Computed values

Q: What does r2SCAN give for Hf3Ni4P4 [Immm]?
A: The maximum ρλ over the transport axes is 37.8 ×10⁻¹⁶ Ω m².

Q: What does r2SCAN+rVV10 give for LiIn₂S₃I [Cm, No. 8]?
A: The In 5s electron count per atom (filled states) is 0.9, the normalized first moment of the occupied In 5s projected density of states about the VBM is -6.32 eV, the In 5p electron count per atom (filled states) is 1.5, the S 3p electron count per atom (filled states) is 4.8, the normalized first moment of the occupied S 3p projected density of states about the VBM is -2.32 eV and the I 5p electron count per atom (filled states) is 5.3.

Q: What does r2SCAN give for Ba₂Cu₃AlGe₄ [P-4m2, No. 115]?
A: The Ba 5d partial density of states at the Fermi level per eV per Ba atom is 0.37, the Cu 3d partial density of states at the Fermi level per eV per Cu atom is 0.17, the Al 3p partial density of states at the Fermi level per eV per Al atom is 0.087, the Ge 4s partial density of states at the Fermi level per eV per Ge atom is 0.034 and the Ge 4p partial density of states at the Fermi level per eV per Ge atom is 0.52.

Q: What does r2SCAN give for Cu₅Au [Amm2, No. 38]?
A: The lightness (L*) is 85, the colour parameter a* is -1, the b* coordinate in CIELAB colour space is 6 and the CIELAB chroma C* is 6.